Simulation summary

| Compound | Symmetry | System | Method | Remark | Result | experimental value |
|---|---|---|---|---|---|---|
| Ca4Zn4Si3Ge | No. 44 | - | DFT-PBEsol | - | theoretical band gap 0.00 eV | - |
| orthorhombic ZrMo2O8 | - | +0.8% (001) biaxial strain | DFT-PBEsol | - | energy relative to the unstrained cell 0.792 meV/atom; mean in-plane stress, positive in tension 0.866 GPa | - |
| Ca2Mg3Zn | No. 166 | - | HSEsol | - | theoretical band gap 0.00 eV | - |
| CaPd3B | No. 99 | sheared by +4.5% between the [001] and [110] axes | mBEEF | - | density of states within about 0.2 eV of the Fermi level 0.386 states/eV per atom; energy relative to the unstrained cell 1.430 meV/atom; shear stress 0.636 GPa | - |
| alpha-ThSi2-type LaSi2 | I41/amd | - | DFT-PBEsol | - | volume 21.0 Å³ per atom | - |
| double perovskite Ba2ScNbO6 | - | - | DFT-PBEsol | - | theoretical smallest direct gap 2.745 eV | - |
| SrSb2HfO6 | R3 | - | hybrid DFT (HSE06) | - | energy of formation -2.25 eV per atom | - |
| Ta5MoSi2 | No. 115 | - | DFT (r2SCAN) | - | density 13.55 g/cm³; mean distance to the nearest neighbour 2.600 Å; lattice constant a 5.070 Å; lattice constant c 5.039 Å; mean distance from the Ta site to its 14 nearest neighbours 2.940 Å | - |
| Ge4Si3C | No. 6 | - | SCAN | - | density of states within about 0.2 eV of the Fermi level 0.104 states/eV per atom | - |
| Ba2Zn2GeSn | No. 187 | - | DFT (r2SCAN) | doubtful | Drude plasma energy (along c) 0.997 eV | - |
| RuCoPbO6 | No. 149 | at 6 gigapascals | LDA+U | - | theoretical band gap 0.00 eV | - |
| Ti2Rh4Ni2B | No. 139 | - | PBEsol+SOC | - | theoretical band gap 0.00 eV | - |
| Rb4AlGa3Si2Ge2 | No. 44 | - | hybrid DFT (HSE06) | doubtful: the k-mesh, or the interpolation on it, may be too coarse | theoretical smallest direct gap 0.578 eV | - |
| BaMgTe2 | No. 62 | - | DFT (r2SCAN) | - | energy of formation -1.56 eV per atom | - |
| Rb2NaLuF6 | I4/m | - | DFT-PBEsol | - | bulk modulus 38 GPa | - |
| zincblende BeSe | - | sheared by +4.5% between the [001] and [110] axes | hybrid DFT (HSE06) | - | theoretical smallest direct gap 5.018 eV | unstrained BeSe (zincblende, F-43m): smallest direct gap = 5.5 eV (direct gap at zone centre) |
| IrRh | No. 187 | - | DFT-PBEsol | - | resistivity times mean free path, ρλ (in the basal plane) 4.791 10⁻¹⁶ Ω m²; resistivity times mean free path, ρλ (along c) 3.087 10⁻¹⁶ Ω m² | - |
| ZrAu2In | Pmmm | - | DFT-PBEsol | - | density of states within about 0.2 eV of the Fermi level 0.621 states/eV per atom; shear modulus (Hill average) 21.71 GPa; Young's modulus (Hill average) 61.28 GPa; Drude plasma energy (mean over directions) 5.970 eV; resistivity times mean free path, ρλ (mean over directions) 9.979 10⁻¹⁶ Ω m²; Poisson's ratio (Hill average) 0.411 | - |
| SbN9 | No. 148 | at 4 gigapascals | HSE06+D3(BJ) | - | theoretical smallest direct gap 3.307 eV | - |
| MnAlSn | No. 107 | - | DFT-PBEsol | - | bulk modulus 137 GPa | - |
| Hf3TaCN3 | No. 221 | - | hybrid DFT (HSE06) | - | theoretical band gap 0.00 eV | - |
| CoPd2In2 | P3m1 | - | PET-OMat-S (machine-learned potential) | - | lowest optical phonon at the zone centre (negative if imaginary) 87.71 cm⁻¹ | - |
| Ga5Al3P5As3 | No. 156 | - | DFT-PBEsol | - | volume 21.1 Å³ per atom | - |
| Cs2Ag2TiS4 | C222 | - | HSE12s+SOC | - | bulk modulus 22 GPa | - |